C$_2$Pd$_2$V$_3$ (R$\bar{3}$m, #166) | r²SCAN | net magnetic moment: 0.00 μB per atom
alpha-MoSi$_2$ (I4/mmm, #139) | r²SCAN | net magnetic moment: 0.00 μB per atom
GeTeY (P$\bar{3}$m1, #164) | r2SCAN+D4 | calculated band gap: 0.00 eV
Lu$_2$Ru$_4$WZr (R$\bar{3}$m, #166), (01$\bar{1}$5) surface plane | r²SCAN | surface energy: 2.21 J/m²
CdCl$_3$K (Pnma, #62) | HSE06 with spin-orbit coupling | excess of the least direct gap over the band gap by HSE06 with spin-orbit coupling: 0.16 eV | narrowing of HSE06's band gap by spin-orbit coupling: 0.01 eV
GaAlN2 (Pmc21) | derived from a search for surface states (r2SCAN) | share of the crystal's semilocal gap that the face keeps: 79 %
Ge$_3$MnO$_{24}$P$_6$Sr$_2$ (P$\bar{1}$, #2) | r2SCANh | volume: 11.8 Å³ per atom
As$_5$InRe$_3$Te (Fmm2, #42) | r2SCAN+rVV10 | volume: 17.9 Å³ per atom